Computed values

Formula  Space group  Case  Method  Remark  Result
Si  -  substitutional Nb, charge +1, Nb relaxed off the site  r²SCAN + T-matrix  not checked against measurements  lowest resonant phonon-scattering frequency, sharp or broad, from the scattering phase shifts 3.1 THz
SiH3SiH2SiH2* on Si-terminated IrSi(011) (b < a < c) at a preadsorbed Si coverage of 7.6 nm⁻²  -  1.57 nm² cell  RPBE//rev-vdW-DF2  the same calculation in rev-vdW-DF2 missed its lab check on clean surfaces; an adsorbate has partly split; an adsorbed state may be short-lived  change in adsorbate binding energy from the clean surface (positive = weakened, negative = strengthened) 1.05 eV
SiH3N(CH3)2* → SiH2N(CH3)2* + H*, Co/Si-terminated CoSi(100), 0.6 iPr-dad nm⁻² precoverage  -  1.56 nm² cell, iPr-dad: 1,4-diisopropyl-1,4-diazabutadiene  harmonic transition-state theory on rev-vdW-DF2  this method missed its lab check on clean surfaces' barriers; it may split as it lands; may be too fast, as any rise to the separated fragments isn't counted  log10 of the forward rate constant in s⁻¹ at 200 °C 12.8; log10 of the forward rate constant in s⁻¹ at 300 °C 12.9; log10 of the forward rate constant in s⁻¹ at 400 °C 13.0
β-Si3N4(0001) functionalized with NH2 at 6.0/nm² and NH at 6.0/nm²  -  band of the bend of NH bonded to two Si (the higher in wavenumber of 2 such; one mode per cell) at the reacting site before the step N-MoF5* + N2H4 → N-MoF4(NHNH2)* + HF (earlier: MoF6 binds at N-H and loses F as HF; one surface proton had also moved), 1.5 nm² cell  r²SCAN+rVV10  not checked against measurements  I_IR per cell (E ⊥ surface) 4.7 km/mol
ordered Hf0.5Zr0.5O2  Pc, no. 7  defect pair of a N dopant on an O site and a Sr dopant on a Hf site, an ordered alloy, in its lowest form at each charge  r2SCAN  not checked against measurements  transition level ε(2+/+) measured from the VBM 0.82 eV; pressure derivative of the (+2/+1) level position above the valence-band maximum -18 meV/GPa; pressure dependence of the (+2/+1) level depth below E_C, d(E_C − E_T)/dP 31 meV/GPa
amorphous Ga-Zn-O with Ga:Zn = 1:5  -  Zn atom (bonded to 4 O; 2.51 Å from the defect) at interstitial H (charge -1; as H on metal; nearest metals Zn at 1.7 Å, Zn at 2.0 Å, Zn at 2.4 Å, Zn at 2.5 Å and Zn at 2.9 Å)  LAK on r²SCAN geometries  such values missed their lab check; a learned potential made the glass; usually not the lowest form at this charge  C_Q(⁶⁷Zn) -21.9 MHz
zinc-blende ZnSe  F-43m  Se on Zn's site, charge 0, atom: Se with 3 Se at 2.56 Å, part of the defect  r²SCAN ΔSCF  such values missed their lab check, which had only other elements  ΔE_B(Se 3d) relative to the perfect crystal 0.60 eV; initial-state component of the selenium 3d XPS chemical shift, referenced to the defect-free host 0.95 eV; final-state contribution to the Se 3d core-level shift relative to the perfect crystal -0.35 eV
the aqueous cleavage of the Si-H bond of Si(SiH3)2F-H (a cluster model of silicon) by water (helped by H3PO4)  -  3 further explicit waters, etchant at 1 mol/L, associative path  ωB97M-V/SMD//B3LYP-D4  this method missed its lab check  reactant-complex free energy at 25 °C, referenced to the free reactants 10.4 kJ mol⁻¹; Gibbs free energy of the first transition state (Si-O bond formation) relative to the separated reactants at 25 °C 86.5 kJ mol⁻¹; free-energy difference at 25 °C (first intermediate, an adduct, minus separated reactants) 63.1 kJ mol⁻¹; Gibbs free energy change from the separated reactants to the second intermediate, an adduct, at 25 °C 65.3 kJ mol⁻¹; Gibbs free energy of TS3 relative to separated reactants (Si–H cleavage and H transfer, 25 °C) 86.6 kJ mol⁻¹; Gibbs energy ΔG of the post-reactive complex relative to the reactants at infinite separation (25 °C) -45.8 kJ mol⁻¹